Calculations on Pb4SnSe5 in #139 (+3% biaxial (001) strain at constant perpendicular cell length) with GFN1-xTB (tight binding) yield an E_strain of 38.35 meV per atom and a mean biaxial stress (tension positive) of 7.537 GPa. With DFT (PBEsol), we obtain for Zr2TlC MAX phase (ε_biax = +3% in the (11-20) plane) a strain along the (11-20) plane normal of -1.326 %. Calculations on GaB3P4 in #38 (atomic ordering with Ima2 symmetry) with PW91 yield a hole effective mass (harmonic mean over directions) of 0.257 m_e. With PET-OMat-S (machine-learned potential), we obtain for HCrSe2 in #63 (remark: without LO-TO splitting) a highest optical phonon frequency at Γ of 930 1/cm. With DFT (PBEsol), we obtain for Sc2AlN3 in #15 (ε_biax = +1% in the (100) plane) a lattice parameter along the a axis of 5.288 Å, a lattice parameter b of 9.361 Å, a c-axis lattice parameter of 5.366 Å, a density of 4.205 g cm⁻³, a nearest-neighbor distance averaged over all atoms of 2.138 Å and a shortest Al nearest-neighbour distance of 2.099 Å. With DFT (r2SCAN), we obtain for ScLuO3 in #156 a hole effective mass (harmonic mean over directions) of 0.928 m_e. With PET-OMat-S+D3(BJ) (machine-learned potential), we obtain for PbAl2HfO6 in #123 (4 GPa) a volume per atom of 10.0 Å³ per atom. With LAK, we obtain for Nb2CN in R-3m (remark: doubtful: it includes the strain energy of another functional's geometry) an E − E(Imma ordering) of -28.39 meV per atom. Calculations on PtPdBr8 in Imm2 with RPBE yield a volume per atom of 30.1 Å³ per atom. Calculations on In3Ga2P2As3 in #160 (ε_biax = +1% in the (0001) plane) with WC yield a volume per atom of 25.8 Å³ per atom. With PBE+D3(BJ), we obtain for W2MoReTe8 in #6 a lattice parameter along the a axis of 6.282 Å, a lattice parameter b of 3.451 Å, a c-axis lattice parameter of 13.66 Å, a density of 9.399 g cm⁻³, a nearest-neighbor distance averaged over all atoms of 2.720 Å and a cell angle beta (conventional cell) of 94.27 °. With revTPSS, we obtain for Co3NiSi4 in #146 a calculated band gap of 0.00 eV. With PBE+D3(BJ), we obtain for ordered Hf0.5Zr0.5S2 in #164 (+4.5% biaxial (0001) strain at constant perpendicular cell length) (remark: without LO-TO splitting) a highest optical phonon frequency at Γ of 310 1/cm. With DFT (LDA), we obtain for TiNbRu2 in #225 (remark: doubtful) an average DOS within approximately ±0.2 eV of the Fermi level of 0.816 states/eV per atom. With DFT (PBE), we obtain for GaAlPSb in #25 a frequency of the lowest Γ-point optical mode (negative values denote imaginary frequencies) of 75.90 1/cm. Calculations on ZrSiC2 in R3m with DFT (PBEsol) yield a density of 4.528 g cm⁻³, a nearest-neighbor distance averaged over all atoms of 1.970 Å, a lattice parameter along the a axis of 3.285 Å, a c-axis lattice parameter of 16.87 Å and an average Zr-site bond length (4 nearest neighbors) of 2.143 Å. Calculations on CuCo2Te4 in #227 with MACE-MPA-0 (machine-learned potential) yield a formation energy per atom of -0.21 eV atom⁻¹. Calculations on TaW in #65 with DFT (PBE) yield a lattice parameter along the a axis of 3.240 Å, a lattice parameter b of 4.628 Å, a c-axis lattice parameter of 4.541 Å, a density of 17.79 g cm⁻³ and a nearest-neighbor distance averaged over all atoms of 2.789 Å. With DFT (PBEsol), we obtain for ZrCrN2 in #123 a C12 of 168.5 GPa, a C13 of 93.49 GPa, a C33 of 557.5 GPa, a C44 of 115.6 GPa, a largest atomic spin magnetic moment of 2.395 Bohr magnetons and a Poisson's ratio ν_H in the Hill approximation of 0.239. Calculations on TiGeSi in #43 with DFT (PBE) yield an average DOS within approximately ±0.2 eV of the Fermi level of 0.373 states/eV per atom. With DFT (r2SCAN), we obtain for BiPb in #166 a volume per atom of 33.9 Å³ per atom. Calculations on HgMgSe2 in P63mc with DFT (r2SCAN) yield an energy relative to the P3m1 phase of 5.26 meV per atom. Calculations on GeSi3C3Sn in #156 ([1-100] axis strained uniaxially by +1%) with MACE-MPA-0 (machine-learned potential) (remark: doubtful: it relaxed to a cell whose proportions differ from the given one's by over 8%) yield an E_strain of 0.553 meV per atom and a uniaxial stress (tension positive) of 1.246 GPa. With DFT (PBE), we obtain for InGa2P2As in #44 ([100] axis strained uniaxially by +2.4%) a volume per atom of 24.1 Å³ per atom. With DFT (PBEsol), we obtain for La2Ru6InSi3 in #25 ([001] axis strained uniaxially by +1.5%) an average DOS within approximately ±0.4 eV of the Fermi level of 0.814 states/eV per atom and a uniaxial stress (tension positive) of 1.248 GPa. Calculations on SnSiO4 in Pmma (on the lattice of GeSiO4) with DFT (r2SCAN) (remark: doubtful) yield a hole effective mass (harmonic mean over directions) of 1.218 m_e. With DFT (r2SCAN), we obtain for Pd4Se in P-421c (+1% biaxial strain in the (001) plane) a strain along the (001) plane normal of -1.325 %. Calculations on Ti3MoCN3 in #38 with DFT (LDA) yield an average DOS within approximately ±0.2 eV of the Fermi level of 0.346 states/eV per atom. Calculations on Ru3Co2Ni in #164 with DFT (PBE) (remark: doubtful) yield a magnetic moment of 0.60 μ_B/atom. With DFT (LDA), we obtain for Ni3Cu3Sn2 in #25 (ε_biax = -1.2% in the (001) plane) a lattice parameter along the a axis of 4.144 Å, a lattice parameter b of 5.230 Å, a c-axis lattice parameter of 4.627 Å, a density of 10.00 g cm⁻³, a nearest-neighbor distance averaged over all atoms of 2.530 Å and a shortest Ni nearest-neighbour distance of 2.528 Å. With DFT (r2SCAN), we obtain for Fe3TeO6 in #146 a magnetic moment of 0.42 μ_B/atom. With EAM (force field), we obtain for AuNi3 in R-3m a frequency of the lowest Γ-point optical mode (negative values denote imaginary frequencies) of 55.11 1/cm.